According to r2SCAN, cubic Ba2AgSbO6 [Fm-3m] has a mass density of 6.99 g/cc, a cohesive energy of 4.53 eV atom⁻¹ and a N(E_F) of 0.207 per eV per atom.
At the r2SCAN level, CaMg2F6 [P-31m] shows a mass density of 3.00 g/cc, a decomposition energy ΔE_d (compound minus competing phases) of 25 meV atom⁻¹ and a cohesive energy of 5.14 eV atom⁻¹.
According to r²SCAN+rVV10, tetragonal ThI3Br [P41] has a mass density of 6.17 g/cc, a decomposition energy ΔE_d (compound minus competing phases) of 15 meV atom⁻¹ and a cohesive energy of 3.97 eV atom⁻¹.
According to r2SCAN, trigonal Li7Ir2 [P-3m1] has a mass density of 6.00 g/cc, a cohesive energy of 2.78 eV atom⁻¹ and a N(E_F) of 0.36 per eV per atom.
In experiments on Cd0.5Ni0.5Fe2O4 (alloy, spinel, Fd-3m), the density is 5.63 g/cm³ (ceramic, 298 K, X-ray density, X-ray diffraction). At the r²SCAN+U level, rhombohedral CdNiFe4O8 [R3m] shows a mass density of 5.53 g/cc and a decomposition energy ΔE_d (compound minus competing phases) of 45 meV atom⁻¹.
According to r2SCAN, monoclinic SbTe2 [C2/m] has a mass density of 5.97 g/cc, a decomposition energy ΔE_d (compound minus competing phases) of 36 meV atom⁻¹ and a cohesive energy of 2.43 eV atom⁻¹.
At the PBE level, cubic Ti3Nb4Sn [Im-3m] shows a mass density of 7.28 g/cc, a cohesive energy of 5.85 eV atom⁻¹ and a N(E_F) of 1.56 per eV per atom.
At the r2SCAN level, cubic CsLiTl2F6 [F-43m] shows a mass density of 6.85 g/cc, a decomposition energy ΔE_d (compound minus competing phases) of 12 meV atom⁻¹ and a cohesive energy of 3.62 eV atom⁻¹.
At the r2SCAN level, cubic AuCd4 [Im-3m] shows a mass density of 8.55 g/cc, a decomposition energy ΔE_d (compound minus competing phases) of 106 meV atom⁻¹, a cohesive energy of 1.57 eV atom⁻¹ and a N(E_F) of 0.59 per eV per atom.
In experiments on NiFe2O4 (spinel, Fd-3m), the density is 5.38 g/cm³ (298 K). According to r2SCAN, inverse spinel NiFe2O4 [Imma] has a mass density of 5.44 g/cc, a decomposition energy ΔE_d (compound minus competing phases) of -42 meV atom⁻¹ and a cohesive energy of 5.20 eV atom⁻¹.
At the r2SCAN level, tetragonal CeFeSi [I41md] shows a mass density of 6.17 g/cc, a decomposition energy ΔE_d (compound minus competing phases) of 131 meV atom⁻¹, a cohesive energy of 4.80 eV atom⁻¹ and a N(E_F) of 1.23 per eV per atom.
At the r2SCAN level, rhombohedral NaLi2MoF6 [R3] shows a mass density of 3.53 g/cc, a decomposition energy ΔE_d (compound minus competing phases) of 17 meV atom⁻¹ and a cohesive energy of 4.42 eV atom⁻¹.
When LiAlO2 (I41/amd) is measured, the density is 3.51 g/cm³ (δ). At the r2SCAN level, tetragonal LiAlO2 [I41/amd] shows a mass density of 3.53 g/cc, a decomposition energy ΔE_d (compound minus competing phases) of 31 meV atom⁻¹ and a cohesive energy of 5.65 eV atom⁻¹.
According to PBE, triclinic Ca2Hf5O12 [P-1] has a mass density of 7.94 g/cc, a decomposition energy ΔE_d (compound minus competing phases) of 26 meV atom⁻¹ and a cohesive energy of 7.23 eV atom⁻¹.
According to PBE, cubic perovskite CsYbF3 has a mass density of 5.92 g/cc, a decomposition energy ΔE_d (compound minus competing phases) of -15 meV atom⁻¹, a cohesive energy of 4.47 eV atom⁻¹ and a N(E_F) of 0.51 per eV per atom.
According to r2SCAN, tetragonal Gd5Mg2Ag10Cd3 [I4/mmm] has a mass density of 8.71 g/cc, a decomposition energy ΔE_d (compound minus competing phases) of 14 meV atom⁻¹, a cohesive energy of 3.03 eV atom⁻¹ and a N(E_F) of 0.57 per eV per atom.
At the r²SCAN+rVV10 level, rhombohedral Na2Pb2S3 [R-3m] shows a mass density of 5.12 g/cc, a cohesive energy of 3.25 eV atom⁻¹ and a N(E_F) of 0.574 per eV per atom.
According to PBEsol, orthorhombic Th2Pd2Sn [Cmmm] has a mass density of 11.33 g/cc and a N(E_F) of 0.81 per eV per atom.
According to PBEsol, tetragonal Ba4CaIn2Sb [I4/mcm] has a mass density of 5.09 g/cc and a N(E_F) of 0.83 per eV per atom.
According to r²SCAN+D4, SbHCl2 [P21/m] has a mass density of 3.13 g/cc and a decomposition energy ΔE_d (compound minus competing phases) of 97 meV atom⁻¹.
At the PBE level, orthorhombic K2CuP [Cmcm] shows a mass density of 2.67 g/cc, a decomposition energy ΔE_d (compound minus competing phases) of -24 meV atom⁻¹ and a cohesive energy of 2.53 eV atom⁻¹.
At the HSE06 level, KTlPb [P63/mmc] shows a mass density of 6.03 g/cc.
Experiment gives NaOH (Cmcm) a density of 2.03 g/cm³ and a cohesive energy of 999.75 kJ/mol (298 K). According to PBE, NaOH [Pna21] has a mass density of 1.88 g/cc, a decomposition energy ΔE_d (compound minus competing phases) of 2 meV atom⁻¹ and a cohesive energy of 3.48 eV atom⁻¹.
According to r2SCAN, SrEuF4 [P4/mmm] has a mass density of 5.37 g/cc, a decomposition energy ΔE_d (compound minus competing phases) of 0 meV atom⁻¹ and a cohesive energy of 5.41 eV atom⁻¹.
According to r²SCAN+rVV10, RbNi3BiS2 [R-3m] has a mass density of 5.68 g/cc, a decomposition energy ΔE_d (compound minus competing phases) of 127 meV atom⁻¹, a cohesive energy of 3.91 eV atom⁻¹ and a N(E_F) of 0.55 per eV per atom.
At the r²SCAN+U level, rhombohedral PbMn4O5 [R-3m] shows a mass density of 6.95 g/cc and a decomposition energy ΔE_d (compound minus competing phases) of 107 meV atom⁻¹.
According to PBE, orthorhombic NaOCN [Ima2] has a mass density of 1.86 g/cc, a decomposition energy ΔE_d (compound minus competing phases) of 60 meV atom⁻¹ and a cohesive energy of 5.24 eV atom⁻¹.
At the r²SCAN+rVV10 level, rhombohedral Ta2AsTe [R-3m] shows a mass density of 11.26 g/cc, a cohesive energy of 5.97 eV atom⁻¹ and a N(E_F) of 0.17 per eV per atom.
According to r2SCAN, orthorhombic CoNi5Ir [Cmcm] has a mass density of 11.52 g/cc, a decomposition energy ΔE_d (compound minus competing phases) of 41 meV atom⁻¹, a cohesive energy of 4.99 eV atom⁻¹ and a N(E_F) of 1.07 per eV per atom.
At the r2SCAN level, hexagonal CeAu4Bi [P63mc] shows a mass density of 14.31 g/cc, a decomposition energy ΔE_d (compound minus competing phases) of 37 meV atom⁻¹, a cohesive energy of 3.79 eV atom⁻¹ and a N(E_F) of 0.15 per eV per atom.
At the r2SCAN level, tetragonal Gd2CuO4 [I4/mmm] shows a mass density of 8.22 g/cc, a decomposition energy ΔE_d (compound minus competing phases) of -1 meV atom⁻¹ and a cohesive energy of 6.20 eV atom⁻¹.
At the r2SCAN level, monoclinic RuReO4 [C2/m] shows a mass density of 9.14 g/cc, a decomposition energy ΔE_d (compound minus competing phases) of 31 meV atom⁻¹, a cohesive energy of 5.64 eV atom⁻¹ and a N(E_F) of 0.31 per eV per atom.